DFT results

compound & symmetry & case & theory & remark & result \\
\hline
Li$_{3}$MgAl$_{4}$ & P$\bar{4}$m2, No. 115 & - & r2SCAN+D3(BJ) & - & D(E) averaged from about 0.4 eV below to about 0.4 eV above E$_{F}$ 0.306 states/eV per atom \\
Co$_{3}$Ni$_{2}$O$_{8}$(100) & C2/m, No. 12 & film thickness 8.9 Å & GGA-PBEsol & doubtful & work function Φ 5.53 eV \\
HfV$_{2}$O$_{6}$(110) & C2/m, No. 12 & film thickness 6.5 Å & AM05 & - & valence band maximum below the vacuum level 4.32 eV \\
Ga$_{2}$AsSb & Cm, No. 8 & Cd$_{\mathrm{Ga}}$ (site 8 of 8), 1 out of 24 & GGA-PBEsol & - & unit-cell edge length a 13.87 Å; b lattice parameter 4.129 Å; lattice parameter c 14.53 Å; mean distance between the dopant and its 4 nearest neighbours 2.666 Å; volumetric strain based on volume per atom 0.226 % \\
BaAl$_{2}$S$_{4}$ & - & slab model of the (100) surface, thickness t ≈ 8 Å (ordered-cell indices), Te substitution at the outermost S sites & optB88-vdW & - & theoretical electronic band gap 2.51 eV \\
tetragonal GaZnAu4Ce & I-4m2 & - & GGA-PBEsol & - & D$_{calc}$ 13.90 g/cm^3; mean NN distance 2.749 Å; unit-cell edge length a 6.924 Å; lattice parameter c 5.299 Å; average distance between Zn and its 10 nearest neighbours 2.793 Å; average distance between Ga and its 10 nearest neighbours 2.793 Å \\
Li$_{2}$HfZr$_{3}$N$_{6}$ & Cm, No. 8 & - & GGA-PBEsol & doubtful: it relaxed to a cell whose proportions differ from the given one's by over 8% & average volume per atom 11.6 Å^3/atom \\
InAl$_{3}$N$_{2}$P$_{2}$ & Pm, No. 6 & Sn$_{\mathrm{In}}$, 1 out of 4 & r²SCAN & - & energy of substitution 1.30 eV \\
ScTi$_{2}$PtN & I4/mcm, No. 140 & V$_{\mathrm{Ti}}$[0], 30 atoms per supercell, pure elements as reference & r2SCAN+SOC & doubtful: it includes the strain energy of another functional's geometry & formation energy E$_{f}$ 3.59 eV \\
TaNi9Sb2 & P4/mmm & - & r²SCAN & - & unit-cell edge length a 3.672 Å; lattice parameter c 11.05 Å \\
C14 TaCo$_{2}$ & P6$_{3}$/mmc, No. 194 & Hf$_{\mathrm{Co}}$ (site 1 of 2), 1 out of 24 & r2SCAN+rVV10 & - & energy of substitution 0.73 eV \\
Tl$_{2}$CO$_{3}$(001) & C2/m, No. 12 & film thickness 12.8 Å & r²SCAN & - & mean NN distance 1.741 Å; film thickness (nucleus to nucleus) 10.57 Å; shortest interatomic distance 1.261 Å \\
LiInSi$_{2}$O$_{6}$(001) & C2/c, No. 15 & film thickness 7.6 Å & HSE & - & valence band maximum below the vacuum level 7.06 eV \\
Sc$_{2}$TiB$_{6}$(10$\bar{1}$0) & P6/mmm, No. 191 & film thickness 4.6 Å & r²SCAN & - & E$_{surf}$ 3.00 J/m2 \\
CdHgS2 & I-42d & (110) surface, 4.1 Å film & PET-OMat-S (machine-learned potential) & - & E$_{surf}$ 0.20 J/m2 \\
YZr2N3 & I4/mmm & (001) surface, 20.9 Å film & HSE & doubtful: it includes the strain energy of another functional's geometry & E$_{surf}$ 1.73 J/m2 \\